Ag2HgSiTe4 [I-42m] by PBEsol (remark: doubtful: it includes the strain energy of another functional's geometry) -> formation energy per atom 0.0 eV atom⁻¹
HfMoSi [Pnma] by PBEsol -> formation energy per atom -0.8 eV atom⁻¹
pyrochlore lanthanum hafnium oxide [Fd-3m] by MACE-MPA-0 (machine-learned potential) -> formation energy per atom -3.8 eV atom⁻¹
Ti2TaAlC2 [P63/mmc], magnesium-for-titanium substitution, 8.33% Mg doping by PBE -> electronic density of states near the Fermi level (within about 0.4 eV) 0.337 states/eV per atom
Si2CGe [P3m1], neutral silicon-on-carbon antisite defect (site 1 of 3), calculated in a cell of 36 atoms by PBE -> average outward movement of the atoms coordinating the defect site 0.308 Å, maximum host-atom displacement 0.312 Å
Ru3Pt(100) [Imm2], 6.8 Å thick film by PBE -> work function φ 4.8 eV
Sr2SeS [P4/nmm], antimony-for-selenium substitution (site 2 of 2), 25% Sb doping by PBE -> theoretical ε(lowest unoccupied) − ε(highest occupied) 0.000 eV
Bi2Te3 (bismuth(III) telluride) [R-3m], isolated sheet, thickness of 2 layers by HSE06 -> CBM depth below vacuum 4.3 eV; vs experiment: Bi2Te3 (R-3m): electron affinity = 5.2 eV
MoFe(010) [Cmme], 6.3 Å thick film by PBEsol -> surface energy γ 2.8 J/m²
TiTaGe2(010) [Amm2], 4.5 Å thick film by LDA -> surface energy γ 1.9 J/m²
TiSSe [P-3m1], neutral Ti vacancy (next to 6 S), 24-atom cell, from the pure elements by PET-MAD-S 1.6 (machine-learned potential) (remark: doubtful: it includes the strain energy of another functional's geometry) -> formation energy 8.2 eV
CdI2-type ferrous iodide, isolated sheet, thickness of 2 layers by rev-vdW-DF2 (remark: not the ground state) -> average nearest-neighbor distance ⟨dNN⟩ 2.803 Å, thickness t measured between outermost atomic centres 9.976 Å, avg. interlayer spacing 6.730 Å
In3Al2GaP2As4 [C2] by WC (remark: doubtful: it includes the strain energy of another functional's geometry) -> formation energy per atom -0.3 eV atom⁻¹
GaBSb2 [P3m1], neutral missing boron atom (site 1 of 2), calculated in a cell of 32 atoms by WC -> electronic density of states near the Fermi level (within about 0.4 eV) 0.148 states/eV per atom
GeSiO4(110) [C2221], 10.2 Å thick film by PBE -> CBM depth below vacuum 4.4 eV
LiH [Fm-3m], (110) surface, 8.5 Å film by PBE -> ionization energy 4.4 eV
TaIrTe4 [Pmn21], sheet, 1 layer by r²SCAN+D3(BJ) -> average nearest-neighbor distance ⟨dNN⟩ 2.694 Å, thickness t measured between outermost atomic centres 4.001 Å, lattice constant a 3.778 Å, b 12.53 Å
AgCrTe2 [R3m], neutral missing tellurium atom (4-fold site), 28-site supercell, all Δμ = 0 relative to the elemental phases by PET-OMat-S (machine-learned potential) -> formation energy 2.4 eV
Bi6Te6Se2S, isolated sheet by rSCAN -> ionization energy 5.8 eV
InGaAl2S6 [Pm] by PBEsol -> formation energy per atom -0.8 eV atom⁻¹
Hf2Ti5N7 [P-1] by PBEsol -> lattice constant a 3.045 Å, b 6.817 Å, cell parameter along the c axis 7.462 Å
NiAs-type PtSn [P63/mmc], neutral Sn-on-Pt antisite, 32-atom cell by PBE -> average outward movement of the atoms coordinating the defect site 0.123 Å, maximum host-atom displacement 0.174 Å
Zn2SSe(11-20) [P3m1], 3.9 Å thick film by PBEsol -> surface energy γ 0.3 J/m²
PdNi(100) [C2/m], 12.8 Å thick film by PBEsol -> work function φ 5.2 eV